formula	theory	remark	result
amorphous 29.9Al2O3–32.5CaO–28.6SrO–9.1SiO2 (mol%)	r²SCAN with HSE06's shift	a learned potential made the glass	computed Tauc gap 5.22 eV; refractive index at 633 nm 1.688
amorphous Ge34Te44Se22	r²SCAN	a learned potential made the glass	static dielectric constant 18.1
amorphous Si50Na35K15 oxide	r²SCAN	a learned potential made the glass	static dielectric constant 6.24
amorphous Zr64Si36	r²SCAN	a learned potential made the glass	density 5.747 g/cm³; mean coordination 11.8; mean bond length 3.045 Å; formation energy -0.581 eV/atom
amorphous Ca38Si32Al30 oxide	r²SCAN+rVV10	a learned potential made the glass	density 2.843 g/cm³; Young's modulus 82.7 GPa; mean coordination of the cations 4.84; mean bond length 2.034 Å; formation energy -3.23 eV/atom
amorphous As19Se37S31Te13	r²SCAN	a learned potential made the glass	static dielectric constant 12.1
amorphous Nb81W19 oxide	r²SCAN+rVV10	a learned potential made the glass	mean coordination of the cations 5.50; mean bond length 1.937 Å; formation energy -2.69 eV/atom
amorphous Si86Mg14 oxynitride with 20% N	r²SCAN+rVV10	a learned potential made the glass	density 2.570 g/cm³; Young's modulus 108 GPa; mean coordination of the cations 4.03; mean bond length 1.708 Å; formation energy -2.52 eV/atom
amorphous Ge28S40Te32	r²SCAN with HSE06's shift	a learned potential made the glass; this method failed a lab check: Tauc gap, between like materials	computed Tauc gap 0.977 eV
amorphous Ge15Te51Se34	r²SCAN with HSE06's shift	a learned potential made the glass; this method failed a lab check: Tauc gap, between like materials	computed Tauc gap 0.870 eV
amorphous Ge29Si21Ga8Te42	r²SCAN with HSE06's shift	a learned potential made the glass; this method failed a lab check: Tauc gap, between like materials	computed Tauc gap 0.775 eV
amorphous Si67K17Na16 oxide	r²SCAN with HSE06's shift	a learned potential made the glass	computed Tauc gap 5.87 eV; refractive index at 633 nm 1.481